Relaxed structures from a DFT study of these cases:
- the Cu-Cl pair (Cu on Ru's site and Cl off-centre on a vacant Ru site) in Ru (P63/mmc); 96-site supercell
- Cu on Ru's site in Ru (P63/mmc); 96-site supercell
- Cl off-centre on a vacant Ru site in Ru (P63/mmc); 96-site supercell

They can include metastable forms, forms that only their symmetry keeps from distorting, and reference structures, such as a clean host or a free molecule. Many lattices were held, and may come from another functional. Learned potentials proposed many of the starting structures, and made any amorphous part.

A supercell with Cu in place of Ru and Cl in place of Ru (1 Cl, 1 Cu and 94 Ru atoms), relaxed in r2SCAN:
96
Lattice="10.8325 0 0 -5.4162 9.3812 0 0 0 12.8055" pbc="T T T"
Cu -0.056 1.596 1.101
Ru 2.758 1.605 1.105
Ru 5.433 1.564 1.078
Ru 8.117 1.566 1.074
Ru -1.36 3.914 1.074
Ru 1.349 3.912 1.058
Ru 4.061 3.909 1.078
Ru 6.768 3.91 1.071
Ru -2.7 6.24 1.078
Ru 0.002 6.254 1.07
Ru 2.705 6.256 1.073
Ru 5.416 6.255 1.078
Ru -4.073 8.535 1.105
Ru -1.349 8.596 1.082
Ru 1.355 8.598 1.07
Ru 4.057 8.602 1.058
Ru 1.342 0.789 3.232
Ru 4.073 0.781 3.211
Ru 6.771 0.779 3.208
Ru 9.482 0.784 3.221
Ru 0 3.123 3.221
Ru 2.703 3.135 3.2
Ru 5.421 3.128 3.205
Ru 8.124 3.127 3.197
Ru -1.351 5.473 3.208
Ru 1.356 5.472 3.203
Ru 4.061 5.473 3.211
Ru 6.772 5.468 3.205
Ru -2.702 7.809 3.211
Ru -0.004 7.82 3.207
Ru 2.71 7.816 3.203
Ru 5.407 7.819 3.2
Ru -0.003 1.566 5.332
Ru 2.709 1.567 5.335
Ru 5.42 1.565 5.336
Ru 8.121 1.563 5.332
Ru -1.356 3.912 5.332
Ru 1.353 3.912 5.348
Ru 4.061 3.91 5.331
Ru 6.773 3.907 5.335
Ru -2.708 6.25 5.336
Ru 0.001 6.255 5.333
Ru 2.707 6.255 5.339
Ru 5.415 6.254 5.331
Ru -4.065 8.596 5.335
Ru -1.357 8.601 5.344
Ru 1.354 8.598 5.333
Ru 4.059 8.599 5.348
Ru 1.35 0.784 7.481
Ru 4.065 0.784 7.462
Ru 6.772 0.782 7.468
Ru 9.473 0.782 7.464
Ru -0.003 3.132 7.464
Ru 2.708 3.129 7.463
Ru 5.416 3.127 7.47
Ru 8.127 3.126 7.474
Ru -1.354 5.471 7.468
Ru 1.352 5.471 7.474
Ru 4.061 5.473 7.464
Ru 6.77 5.472 7.47
Ru -2.709 7.814 7.462
Ru -0.004 7.82 7.47
Ru 2.708 7.82 7.474
Ru 5.414 7.816 7.463
Ru 0.001 1.563 9.569
Ru 2.707 1.58 9.555
Ru 5.424 1.561 9.595
Ru 8.12 1.564 9.604
Ru -1.357 3.912 9.604
Ru 1.351 3.899 9.618
Ru 4.061 3.915 9.594
Ru 6.771 3.908 9.604
Ru -2.702 6.249 9.595
Ru 0 6.257 9.602
Ru 2.709 6.254 9.595
Ru 5.41 6.252 9.594
Ru -4.077 8.592 9.555
Ru -1.367 8.607 9.602
Ru 1.351 8.598 9.602
Ru 4.069 8.607 9.618
Ru 4.122 0.796 11.729
Ru 6.783 0.784 11.741
Ru 9.46 0.795 11.714
Ru -0.02 3.136 11.714
Ru 5.414 3.126 11.732
Ru 8.123 3.128 11.744
Ru 2.73 3.204 11.735
Ru -1.35 5.461 11.741
Ru 1.352 5.478 11.735
Ru 4.072 5.467 11.743
Ru 6.77 5.475 11.732
Ru -2.69 7.759 11.729
Ru -0.005 7.821 11.734
Ru 2.702 7.816 11.735
Ru 5.361 7.761 11.735
Cl 1.71 0.576 12.097

A supercell with Cu in place of Ru and Cl in place of Ru (1 Cl, 1 Cu and 94 Ru atoms), relaxed in r2SCAN:
96
Lattice="10.8325 0 0 -5.4162 9.3812 0 0 0 12.8055" pbc="T T T"
Cl 4.048 8.642 0.54
Cu 0.036 1.631 1.08
Ru 2.709 1.571 1.071
Ru 5.411 1.557 1.071
Ru 8.085 1.612 1.083
Ru -1.355 3.914 1.068
Ru 1.37 3.941 1.064
Ru 4.06 3.909 1.07
Ru 6.782 3.911 1.064
Ru 2.675 6.186 1.085
Ru 5.446 6.2 1.084
Ru -2.706 6.252 1.07
Ru 0.006 6.256 1.069
Ru -3.994 8.588 1.085
Ru -1.357 8.591 1.064
Ru 1.286 8.599 1.085
Ru 1.329 0.776 3.199
Ru 4.062 0.782 3.208
Ru 6.778 0.775 3.196
Ru 0.008 3.118 3.216
Ru 2.711 3.127 3.204
Ru 5.417 3.125 3.21
Ru 8.127 3.131 3.205
Ru -1.353 5.471 3.203
Ru 1.352 5.469 3.213
Ru 4.066 5.48 3.198
Ru 6.775 5.466 3.212
Ru -2.697 7.812 3.214
Ru -0.004 7.818 3.212
Ru 2.709 7.809 3.236
Ru 5.418 7.82 3.231
Ru 9.48 0.786 3.252
Ru 0.001 1.565 5.338
Ru 2.709 1.561 5.33
Ru 5.418 1.562 5.336
Ru 8.126 1.562 5.334
Ru -1.349 3.91 5.333
Ru 1.354 3.912 5.336
Ru 4.062 3.909 5.332
Ru 6.774 3.907 5.339
Ru -2.708 6.253 5.338
Ru 0.002 6.254 5.335
Ru 2.706 6.252 5.341
Ru 5.421 6.257 5.338
Ru -4.057 8.6 5.331
Ru -1.352 8.603 5.339
Ru 1.353 8.598 5.342
Ru 4.063 8.599 5.316
Ru 1.354 0.781 7.453
Ru 4.06 0.787 7.47
Ru 6.769 0.783 7.456
Ru 9.479 0.786 7.467
Ru 0.001 3.13 7.472
Ru 2.708 3.126 7.47
Ru 5.414 3.127 7.472
Ru 8.127 3.13 7.472
Ru -1.354 5.471 7.468
Ru 1.355 5.471 7.472
Ru 4.063 5.474 7.456
Ru 6.771 5.473 7.472
Ru -2.708 7.818 7.472
Ru -0.001 7.818 7.474
Ru 2.706 7.817 7.467
Ru 5.421 7.821 7.467
Ru 0.005 1.57 9.604
Ru 2.706 1.56 9.605
Ru 5.416 1.561 9.6
Ru 8.117 1.566 9.601
Ru -1.354 3.916 9.603
Ru 1.354 3.914 9.602
Ru 4.058 3.911 9.603
Ru 6.771 3.908 9.6
Ru -2.707 6.252 9.599
Ru -0.004 6.253 9.603
Ru 2.707 6.25 9.6
Ru 5.415 6.253 9.603
Ru -4.056 8.603 9.605
Ru -1.356 8.603 9.6
Ru 1.349 8.602 9.603
Ru 4.063 8.603 9.585
Ru 1.35 0.788 11.729
Ru 4.06 0.784 11.735
Ru 6.76 0.786 11.744
Ru 9.479 0.867 11.687
Ru 0.006 3.127 11.721
Ru 2.71 3.127 11.739
Ru 5.413 3.127 11.732
Ru 8.125 3.128 11.736
Ru -1.358 5.475 11.735
Ru 1.354 5.475 11.728
Ru 4.062 5.468 11.74
Ru 6.769 5.473 11.728
Ru -2.707 7.815 11.73
Ru -0.002 7.819 11.73
Ru 2.653 7.786 11.711
Ru 5.476 7.792 11.713

A supercell with Cu in place of Ru and Cl in place of Ru (1 Cl, 1 Cu and 94 Ru atoms), relaxed in r2SCAN:
96
Lattice="10.8325 0 0 -5.4162 9.3812 0 0 0 12.8055" pbc="T T T"
Ru 8.125 1.49 1.033
Ru -1.29 3.946 1.033
Ru 6.707 3.945 1.036
Cu 0.006 1.56 1.061
Ru 2.713 1.564 1.063
Ru 5.408 1.561 1.072
Ru 1.359 3.917 1.058
Ru 4.06 3.909 1.062
Ru -2.71 6.263 1.072
Ru 0 6.259 1.061
Ru 2.706 6.255 1.063
Ru 5.415 6.256 1.062
Ru -4.06 8.595 1.063
Ru -1.356 8.601 1.064
Ru 1.35 8.597 1.061
Ru 4.058 8.591 1.058
Cl 8.129 3.124 2.64
Ru 6.737 0.731 3.221
Ru 9.527 0.722 3.231
Ru 1.342 0.789 3.214
Ru 4.066 0.782 3.204
Ru 0.076 3.115 3.231
Ru 2.708 3.135 3.195
Ru 5.354 3.125 3.222
Ru -1.326 5.527 3.221
Ru 1.353 5.474 3.203
Ru 4.067 5.47 3.206
Ru 6.74 5.527 3.222
Ru -2.706 7.814 3.204
Ru 0.005 7.815 3.202
Ru 2.706 7.818 3.203
Ru 5.409 7.814 3.195
Ru -0.007 1.568 5.331
Ru 2.71 1.559 5.338
Ru 5.426 1.569 5.333
Ru 1.358 3.913 5.338
Ru 4.053 3.908 5.344
Ru -2.708 6.243 5.333
Ru 0.005 6.26 5.343
Ru 2.708 6.254 5.339
Ru 5.413 6.262 5.344
Ru -4.058 8.6 5.338
Ru -1.357 8.601 5.341
Ru 1.351 8.592 5.343
Ru 4.06 8.594 5.338
Ru 8.124 1.563 5.361
Ru -1.354 3.909 5.361
Ru 6.771 3.908 5.368
Ru 8.128 3.125 7.45
Ru 1.354 0.782 7.466
Ru 4.063 0.783 7.468
Ru 6.774 0.779 7.472
Ru 9.479 0.779 7.472
Ru 0.003 3.128 7.472
Ru 2.706 3.124 7.475
Ru 5.414 3.129 7.474
Ru -1.35 5.47 7.472
Ru 1.354 5.47 7.47
Ru 4.063 5.472 7.47
Ru 6.768 5.473 7.474
Ru -2.709 7.817 7.468
Ru -0.001 7.818 7.476
Ru 2.71 7.819 7.47
Ru 5.418 7.821 7.475
Ru 0 1.563 9.594
Ru 2.709 1.559 9.607
Ru 5.417 1.564 9.587
Ru 8.123 1.558 9.605
Ru -1.35 3.913 9.605
Ru 1.353 3.913 9.61
Ru 4.058 3.908 9.608
Ru 6.771 3.909 9.602
Ru -2.708 6.254 9.587
Ru 0 6.255 9.609
Ru 2.707 6.255 9.599
Ru 5.415 6.258 9.608
Ru -4.058 8.6 9.607
Ru -1.357 8.601 9.608
Ru 1.354 8.599 9.609
Ru 4.058 8.598 9.61
Ru 1.343 0.788 11.72
Ru 4.065 0.784 11.734
Ru 6.761 0.779 11.736
Ru 9.492 0.783 11.717
Ru 0.005 3.115 11.717
Ru 2.708 3.126 11.737
Ru 5.411 3.125 11.733
Ru 8.125 3.127 11.722
Ru -1.356 5.482 11.736
Ru 1.358 5.478 11.734
Ru 4.059 5.474 11.733
Ru 6.77 5.478 11.733
Ru -2.709 7.813 11.734
Ru -0.003 7.819 11.732
Ru 2.705 7.811 11.734
Ru 5.417 7.818 11.737

A supercell with Cu in place of Ru and Cl in place of Ru (1 Cl, 1 Cu and 94 Ru atoms), relaxed in r2SCAN:
96
Lattice="10.8325 0 0 -5.4162 9.3812 0 0 0 12.8055" pbc="T T T"
Cu 0 1.564 1.067
Ru 2.727 1.569 1.059
Ru 5.416 1.564 1.062
Ru 8.106 1.569 1.059
Ru -1.368 3.922 1.059
Ru 1.368 3.922 1.059
Ru 4.059 3.907 1.062
Ru 6.774 3.907 1.062
Ru -2.709 6.254 1.062
Ru 0 6.259 1.062
Ru 2.709 6.254 1.062
Ru 5.416 6.258 1.062
Ru -4.058 8.581 1.059
Ru -1.35 8.597 1.062
Ru 1.35 8.597 1.062
Ru 4.058 8.581 1.059
Ru 1.419 0.744 3.168
Ru 9.414 0.744 3.168
Ru 4.065 0.781 3.195
Ru 6.768 0.781 3.195
Ru 2.711 3.129 3.199
Ru 5.416 3.13 3.199
Ru 8.122 3.129 3.199
Ru 0 3.202 3.168
Ru -1.355 5.475 3.195
Ru 1.355 5.475 3.195
Ru 4.065 5.471 3.199
Ru 6.768 5.471 3.199
Ru -2.706 7.816 3.195
Ru 0 7.818 3.2
Ru 2.706 7.816 3.195
Ru 5.416 7.814 3.199
Cl 0 1.564 4.751
Ru 5.416 1.557 5.334
Ru 4.058 3.906 5.338
Ru 6.775 3.906 5.338
Ru -2.703 6.257 5.334
Ru 0 6.25 5.338
Ru 2.703 6.257 5.334
Ru 5.416 6.259 5.338
Ru -1.357 8.601 5.338
Ru 1.357 8.601 5.338
Ru 2.772 1.567 5.353
Ru 8.06 1.567 5.353
Ru -1.389 3.963 5.353
Ru 1.389 3.963 5.353
Ru -4.033 8.542 5.353
Ru 4.033 8.542 5.353
Ru 1.352 0.783 7.501
Ru 4.068 0.782 7.479
Ru 6.765 0.782 7.479
Ru 9.481 0.783 7.501
Ru 0 3.124 7.501
Ru 2.698 3.121 7.47
Ru 5.416 3.129 7.477
Ru 8.135 3.121 7.47
Ru -1.357 5.477 7.479
Ru 1.357 5.477 7.479
Ru 4.064 5.471 7.477
Ru 6.769 5.471 7.477
Ru -2.705 7.813 7.479
Ru 0 7.818 7.472
Ru 2.705 7.813 7.479
Ru 5.416 7.83 7.47
Ru 0 1.564 9.588
Ru 2.709 1.557 9.609
Ru 5.416 1.565 9.607
Ru 8.123 1.557 9.609
Ru -1.349 3.913 9.609
Ru 1.349 3.913 9.609
Ru 4.06 3.908 9.605
Ru 6.773 3.908 9.605
Ru -2.71 6.253 9.607
Ru 0 6.254 9.605
Ru 2.71 6.253 9.607
Ru 5.416 6.257 9.605
Ru -4.056 8.602 9.609
Ru -1.354 8.6 9.605
Ru 1.354 8.6 9.605
Ru 4.056 8.602 9.609
Ru 1.343 0.788 11.728
Ru 4.067 0.781 11.74
Ru 6.765 0.781 11.74
Ru 9.489 0.788 11.728
Ru 0 3.115 11.728
Ru 2.707 3.126 11.727
Ru 5.416 3.129 11.737
Ru 8.126 3.126 11.727
Ru -1.356 5.477 11.74
Ru 1.356 5.477 11.74
Ru 4.064 5.471 11.737
Ru 6.769 5.471 11.737
Ru -2.705 7.814 11.74
Ru 0 7.818 11.734
Ru 2.705 7.814 11.74
Ru 5.416 7.819 11.727
